{"formula": "GaInS2Se", "sg": "Cmc21, no. 36", "case": "free-standing 2D crystal, 1-layer slab", "xc": "DFT (LDA)", "remark": "doubtful: it includes the strain energy of another functional's geometry", "heat of formation [eV per atom]": -0.6}
{"formula": "(100) lead(II,IV) oxide surface", "sg": "Pbam, no. 55", "case": "17.0 Å slab", "xc": "DFT-HSE06", "IP [eV]": 6.6}
{"formula": "NbW5Mo2", "sg": "C2/m", "case": "neutral W vacancy (next to 2 Mo, 1 Nb and 5 W), 24-atom cell, from the pure elements", "xc": "r2SCAN+SOC", "remark": "doubtful: it includes the strain energy of another functional's geometry", "formation enthalpy [eV]": 4.0}
{"formula": "InPt6Cr", "sg": "P4/mmm, no. 123", "case": "Nb-for-Cr substitution (NbCr), on 1 of 4 sublattice sites", "xc": "MACE-MPA-0 (machine-learned potential)", "substitutional energy [eV]": -2.0}
{"formula": "Hg3MnSe4", "sg": "P-43m, no. 215", "case": "Au-for-Mn substitution (AuMn), on 1 of 4 sublattice sites", "xc": "PBEsol+DMFT", "largest lasting magnetic moment of any d shell in the paramagnetic regime [μB]": 4.488, "maximum short-time (τ = 0) d-shell moment [μB]": 4.533}
{"formula": "(110) ZnCrZr2 surface", "sg": "P4/mmm, no. 123", "case": "6.9 Å slab", "xc": "r2SCAN+rVV10", "density of states within about 0.2 eV of the Fermi energy [states/eV per atom]": 0.784, "spin polarisation near the Fermi level [%]": -48.20, "highest spin moment of any atom [μB]": 3.447}
{"formula": "W2Ti3ZrSi4", "sg": "Amm2, no. 38", "xc": "PET-OMAD-S (machine-learned potential)", "bulk modulus B0 [GPa]": 175}
{"formula": "CuHf3", "sg": "P4/mmm, no. 123", "xc": "PET-OMat-S (machine-learned potential)", "lowest zone-center optical phonon frequency (negative if imaginary) [cm-1]": 88.06}
{"formula": "Fe3Ni2Pd3", "sg": "Cmmm", "xc": "DFT-PBEsol", "crystal density [g cm⁻³]": 10.05, "average nearest-neighbor distance [Å]": 2.567, "unit-cell parameter a [Å]": 7.274, "b-axis length [Å]": 7.467, "c-axis lattice parameter [Å]": 3.675, "mean bond length at the Pd site for 12-fold coordination [Å]": 2.610}
{"formula": "Ti2TaNbO8", "sg": "Immm", "xc": "DFT-PBEsol", "remark": "doubtful", "Hill shear modulus [GPa]": 93.95, "Hill-averaged Young's modulus [GPa]": 247.9, "VRH Poisson's ratio": 0.320, "longitudinal acoustic velocity (polycrystalline average) [km s⁻¹]": 7.537, "transverse sound velocity vt of the polycrystalline aggregate [km s⁻¹]": 3.881, "Debye temperature from elastic constants [K]": 581.1}
{"formula": "Zn2CdHgTeSe3", "sg": "Cm", "xc": "SevenNet-0+D3(BJ) (machine-learned potential)", "bulk modulus B0 [GPa]": 52}
{"formula": "AlSb", "sg": "Pa-3", "case": "Cd substituting for Al, 1 in 16", "xc": "LAK", "remark": "doubtful: it includes the strain energy of another functional's geometry", "substitutional energy [eV]": 0.3}
{"formula": "Hf3Te", "sg": "P1, no. 1", "case": "S-for-Te substitution (STe), on 1 of 8 sublattice sites", "xc": "PET-OMat-S (machine-learned potential)", "substitutional energy [eV]": -1.1}
{"formula": "Zn4MoZr", "sg": "F-43m, no. 216", "case": "Nb-for-Mo substitution (NbMo), on 1 of 4 sublattice sites", "xc": "TM", "remark": "doubtful: it includes the strain energy of another functional's geometry", "substitutional energy [eV]": -0.2}
{"formula": "W2NbVO10", "sg": "P4mm, no. 99", "case": "neutral O vacancy (Vac_O) (next to 1 Nb and 1 W), 28-atom host supercell, chemical potentials taken from the elemental phases", "xc": "DFT-PBEsol", "formation enthalpy [eV]": 5.2}
{"formula": "AlGa2InP4", "sg": "Pmm2, no. 25", "case": "neutral P antisite on the In site (PIn), periodic cell with 32 atoms", "xc": "DFT-HSE06", "remark": "doubtful", "calculated energy gap between occupied and unoccupied states [eV]": 0.529}
{"formula": "Rh2Mo", "sg": "P21/m, no. 11", "xc": "WC", "calculated bandgap [eV]": 0.0, "measured": "Rh2Mo (ε, hexagonal, P63/mmc): band gap = 0 eV (a metal, no gap)"}
{"formula": "Sc4PdAg3", "sg": "P4/mmm", "case": "(110) surface, 11.8 Å film", "xc": "optB88-vdW", "work function Φ [eV]": 3.7}
{"formula": "Cr8Ru", "sg": "I4/mmm", "xc": "LAK", "density of states within about 0.4 eV of the Fermi energy [states/eV per atom]": 0.803}
{"formula": "(110) MoW2Ta surface", "sg": "P4mm, no. 99", "case": "9.0 Å slab", "xc": "r2SCAN+D3(BJ)-ATM", "density of states within about 0.2 eV of the Fermi energy [states/eV per atom]": 0.647}
{"formula": "calcium fluoride", "sg": "P42/mnm, no. 136", "xc": "HSE06+BSE", "refractive index at 589 nm including excitonic effects": 1.462, "measured": "CaF2 (fluorspar, Fm-3m): refractive index = 1.434 (at 589 nm)"}
{"formula": "(100) europium hydride bromide surface", "sg": "P4/nmm, no. 129", "case": "10.1 Å slab", "xc": "DFT-PBEsol", "slab thickness between the outermost nuclei [Å]": 8.457, "shortest interatomic contact [Å]": 2.305}
{"formula": "Ti2Hf2Se5Te3", "sg": "Pm, no. 6", "xc": "r2SCAN+D3(BJ)", "heat of formation [eV per atom]": -1.2}
{"formula": "LaYPd4Al2", "sg": "P-6m2", "case": "neutral Pd interstitial, 32-atom cell", "xc": "WC", "density of states within about 0.4 eV of the Fermi energy [states/eV per atom]": 0.547}